Si<sub>2</sub>GeSn (P3m1, no. 156) by WC => electronic DOS in a window of about ±0.2 eV centered on the Fermi energy 0.109 states/eV per atom
PbHfSr<sub>2</sub>O<sub>6</sub> (P4/mmm, no. 123) by SevenNet-0 (machine-learned potential) => E<sub>form</sub> -2.52 eV/atom